CdMg2O3 (P-3m1)
functional: HSE06
remark: or more
min[E_CB2(k) − E_CB1(k)] for k near the CBM (HSE06): 3 eV

PbSb2O6-type O6Sb2Sr
functional: HSE06
remark: or more
min[E_CB2(k) − E_CB1(k)] for k near the CBM (HSE06): 3 eV

orthorhombic SrSnO3 (Pnma)
functional: HSE06
remark: or more
min[E_CB2(k) − E_CB1(k)] for k near the CBM (HSE06): 3 eV

MgIn2N2 (R-3m), carriers: electrons
functional: HSE06
remark: or more
min[E_CB2(k) − E_CB1(k)] for k near the CBM (HSE06): 3 eV

ilmenite-type MgSnO3 (R-3)
functional: HSE06
remark: or more
min[E_CB2(k) − E_CB1(k)] for k near the CBM (HSE06): 3 eV

AgAsO3 (R-3)
functional: HSE06
remark: or more
min[E_CB2(k) − E_CB1(k)] for k near the CBM (HSE06): 3 eV

AlO4Sb (Cmmm)
functional: HSE06
remark: or more
min[E_CB2(k) − E_CB1(k)] for k near the CBM (HSE06): 3 eV

rhombohedral In2O3
functional: HSE06
remark: or more
min[E_CB2(k) − E_CB1(k)] for k near the CBM (HSE06): 3 eV

CdMgO2 (R-3m)
functional: HSE06
remark: or more
min[E_CB2(k) − E_CB1(k)] for k near the CBM (HSE06): 3 eV

MgO2Zn (Pmc21)
functional: HSE06
remark: or more
min[E_CB2(k) − E_CB1(k)] for k near the CBM (HSE06): 3 eV

HgMgO2 (R-3m)
functional: HSE06
remark: or more
min[E_CB2(k) − E_CB1(k)] for k near the CBM (HSE06): 3 eV